DFT results

When Be3SiAs2Se2 (Pmc21) is calculated with HSE06, the HSE06 conduction-band complexity factor is 4.1, the HSE06 electron effective mass along the lightest direction is 0.21 m₀, the HSE06 electron effective mass along the heaviest direction is 1.25 m₀, the min[E_CB2(k) − E_CB1(k)] for k near the CBM (HSE06) is 0.17 eV, the assured electron Fermi-surface complexity factor Nv*K* at the HSE06 level is 2.8 and the assured HSE06 electron DOS effective mass is 0.65 m₀.
We ran HSE06 on AlGeSi2Te (R-3m) and found that its HSE06 conduction-band complexity factor is 7.3, its HSE06 electron effective mass along the lightest direction is 0.37 m₀, its HSE06 electron effective mass along the heaviest direction is 0.92 m₀, its min[E_CB2(k) − E_CB1(k)] for k near the CBM (HSE06) is 0.02 eV, its assured electron Fermi-surface complexity factor Nv*K* at the HSE06 level is 7.3 and its assured HSE06 electron DOS effective mass is 1.74 m₀.
When cubic Th3P4 (trithorium tetraphosphide) (I-43d) is calculated with HSE06, the HSE06 conduction-band complexity factor is 2, the HSE06 electron effective mass along the lightest direction is 0.31 m₀, the HSE06 electron effective mass along the heaviest direction is 0.31 m₀, the min[E_CB2(k) − E_CB1(k)] for k near the CBM (HSE06) is 0.00 eV, the assured electron Fermi-surface complexity factor Nv*K* at the HSE06 level is 2 and the assured HSE06 electron DOS effective mass is 0.48 m₀.
We ran HSE06 on wurtsalt ZrZnN2 (P3m1) and found that its HSE06 conduction-band complexity factor is 20.0, its HSE06 electron effective mass along the lightest direction is 0.83 m₀, its HSE06 electron effective mass along the heaviest direction is 5.42 m₀, its min[E_CB2(k) − E_CB1(k)] for k near the CBM (HSE06) is 1.63 eV, its assured electron Fermi-surface complexity factor Nv*K* at the HSE06 level is 20.0 and its assured HSE06 electron DOS effective mass is 8.54 m₀.
We ran HSE06 on rhombohedral Pt2KS3 (R-3m) and found that its HSE06 conduction-band complexity factor is 3.5, its HSE06 electron effective mass along the lightest direction is 0.40 m₀, its HSE06 electron effective mass along the heaviest direction is 0.92 m₀, its min[E_CB2(k) − E_CB1(k)] for k near the CBM (HSE06) is 0.56 eV, its assured electron Fermi-surface complexity factor Nv*K* at the HSE06 level is 3.5 and its assured HSE06 electron DOS effective mass is 1.14 m₀.
When trigonal SiP (silicon monophosphide) (P-3m1) is calculated with HSE06, the HSE06 conduction-band complexity factor is 4.6, the HSE06 electron effective mass along the lightest direction is 0.32 m₀, the HSE06 electron effective mass along the heaviest direction is 0.44 m₀, the min[E_CB2(k) − E_CB1(k)] for k near the CBM (HSE06) is 0.17 eV, the assured electron Fermi-surface complexity factor Nv*K* at the HSE06 level is 4.5 and the assured HSE06 electron DOS effective mass is 1.07 m₀.
We ran HSE06 on Sc2CO (R-3m) and found that its HSE06 conduction-band complexity factor is 4.9, its HSE06 electron effective mass along the lightest direction is 0.23 m₀, its HSE06 electron effective mass along the heaviest direction is 0.30 m₀, its assured electron Fermi-surface complexity factor Nv*K* at the HSE06 level is 4.9, its assured HSE06 electron DOS effective mass is 0.73 m₀ and its smallest vertical energy difference, up to 5 eV, between the electron band and the next band near the conduction band edge in HSE06 is 4.51 eV.
When tetragonal Al2Zn3Si7Se4 (P-4m2) is calculated with HSE06, the HSE06 conduction-band complexity factor is 0.9, the HSE06 electron effective mass along the lightest direction is 0.21 m₀, the HSE06 electron effective mass along the heaviest direction is 0.54 m₀, the min[E_CB2(k) − E_CB1(k)] for k near the CBM (HSE06) is 0.05 eV, the assured electron Fermi-surface complexity factor Nv*K* at the HSE06 level is 0.9 and the assured HSE06 electron DOS effective mass is 0.25 m₀.
When rhombohedral ordered Ga0.2Al0.8As (R3m) is calculated with HSE06, the HSE06 conduction-band complexity factor is 4, the HSE06 electron effective mass along the lightest direction is 0.27 m₀, the HSE06 electron effective mass along the heaviest direction is 0.31 m₀, the min[E_CB2(k) − E_CB1(k)] for k near the CBM (HSE06) is 0.36 eV, the assured electron Fermi-surface complexity factor Nv*K* at the HSE06 level is 4 and the assured HSE06 electron DOS effective mass is 0.75 m₀.
We ran HSE06 on CdIn3AsSe4 (P3m1) and found that its HSE06 conduction-band complexity factor is 0.9, its HSE06 electron effective mass along the lightest direction is 0.09 m₀, its HSE06 electron effective mass along the heaviest direction is 0.12 m₀, its min[E_CB2(k) − E_CB1(k)] for k near the CBM (HSE06) is 1.25 eV, its assured electron Fermi-surface complexity factor Nv*K* at the HSE06 level is 0.9 and its assured HSE06 electron DOS effective mass is 0.09 m₀.
When rhombohedral YKTe2 (R-3m) is calculated with HSE06, the HSE06 conduction-band complexity factor is 4.6, the HSE06 electron effective mass along the lightest direction is 0.43 m₀, the HSE06 electron effective mass along the heaviest direction is 0.77 m₀, the min[E_CB2(k) − E_CB1(k)] for k near the CBM (HSE06) is 1.88 eV, the assured electron Fermi-surface complexity factor Nv*K* at the HSE06 level is 4.6 and the assured HSE06 electron DOS effective mass is 1.39 m₀.
When orthorhombic SnBeP2 (Pna21) is calculated with HSE06, the HSE06 conduction-band complexity factor is 2.4, the HSE06 electron effective mass along the lightest direction is 0.27 m₀, the HSE06 electron effective mass along the heaviest direction is 1.07 m₀, the min[E_CB2(k) − E_CB1(k)] for k near the CBM (HSE06) is 0.02 eV, the assured electron Fermi-surface complexity factor Nv*K* at the HSE06 level is 2 and the assured HSE06 electron DOS effective mass is 0.75 m₀.
We ran HSE06 on trigonal In11YN12 (P3m1) and found that its HSE06 conduction-band complexity factor is 0.7, its HSE06 electron effective mass along the lightest direction is 0.10 m₀, its HSE06 electron effective mass along the heaviest direction is 0.13 m₀, its min[E_CB2(k) − E_CB1(k)] for k near the CBM (HSE06) is 0.58 eV, its assured electron Fermi-surface complexity factor Nv*K* at the HSE06 level is 0.7 and its assured HSE06 electron DOS effective mass is 0.09 m₀.
We ran HSE06 on hexagonal AlGaGeSiAs2 (P63mc) and found that its HSE06 conduction-band complexity factor is 14.6, its HSE06 electron effective mass along the lightest direction is 0.30 m₀, its HSE06 electron effective mass along the heaviest direction is 0.66 m₀, its min[E_CB2(k) − E_CB1(k)] for k near the CBM (HSE06) is 0.00 eV, its assured electron Fermi-surface complexity factor Nv*K* at the HSE06 level is 14.6 and its assured HSE06 electron DOS effective mass is 2.18 m₀.
We ran HSE06 on orthorhombic BeRuSi (Fdd2) and found that its HSE06 conduction-band complexity factor is 2.6, its HSE06 electron effective mass along the lightest direction is 1.26 m₀, its HSE06 electron effective mass along the heaviest direction is 2.74 m₀, its min[E_CB2(k) − E_CB1(k)] for k near the CBM (HSE06) is 0.31 eV, its assured electron Fermi-surface complexity factor Nv*K* at the HSE06 level is 2.6 and its assured HSE06 electron DOS effective mass is 3.02 m₀.
When rhombohedral Al2GeSiTe2 (R3m) is calculated with HSE06, the HSE06 conduction-band complexity factor is 4.8, the HSE06 electron effective mass along the lightest direction is 0.54 m₀, the HSE06 electron effective mass along the heaviest direction is 0.69 m₀, the min[E_CB2(k) − E_CB1(k)] for k near the CBM (HSE06) is 0.23 eV, the assured electron Fermi-surface complexity factor Nv*K* at the HSE06 level is 4.8 and the assured HSE06 electron DOS effective mass is 1.65 m₀.
When tetragonal AlTcSi (P4/nmm) is calculated with HSE06, the HSE06 conduction-band complexity factor is 5.7, the HSE06 electron effective mass along the lightest direction is 0.44 m₀, the HSE06 electron effective mass along the heaviest direction is 0.83 m₀, the min[E_CB2(k) − E_CB1(k)] for k near the CBM (HSE06) is 1.45 eV, the assured electron Fermi-surface complexity factor Nv*K* at the HSE06 level is 4.4 and the assured HSE06 electron DOS effective mass is 1.70 m₀.
When monoclinic ordered Hf0.5Zr0.5S3 (Pm) is calculated with HSE06, the HSE06 conduction-band complexity factor is 3.1, the HSE06 electron effective mass along the lightest direction is 0.30 m₀, the HSE06 electron effective mass along the heaviest direction is 24.02 m₀, the min[E_CB2(k) − E_CB1(k)] for k near the CBM (HSE06) is 0.65 eV, the assured electron Fermi-surface complexity factor Nv*K* at the HSE06 level is 3.1 and the assured HSE06 electron DOS effective mass is 1.52 m₀.
When zincite (zinc(II) oxide) is calculated with HSE06, the HSE06 conduction-band complexity factor is 1, the HSE06 electron effective mass along the lightest direction is 0.25 m₀, the HSE06 electron effective mass along the heaviest direction is 0.26 m₀, the assured electron Fermi-surface complexity factor Nv*K* at the HSE06 level is 1, the assured HSE06 electron DOS effective mass is 0.25 m₀ and the smallest vertical energy difference, up to 5 eV, between the electron band and the next band near the conduction band edge in HSE06 is 4.61 eV.